low-density amorphous InGaZnO4 (5.24 g/cm³), Ga atom (bonded to 4 O at 1.83 to 1.86 Å), defect-free, quenched sample 8; DFT (r2SCAN) (remark: such values missed their lab check; a learned potential made the glass); C_Q(⁷¹Ga): -12.5 MHz; asymmetry η_Q of the quadrupole coupling tensor: 0.68